DFT results

In6TeSSe4, atomically thin sheet, ΔL/L_0 = +3.2% along the in-plane direction orthogonal to a shortest lattice vector, other dimensions clamped | PBE (remark: doubtful) | ionisation energy: 5.76 eV
tin platinum selenide SnPtSe$_4$, sheet | PBEsol | ionisation energy: 5.45 eV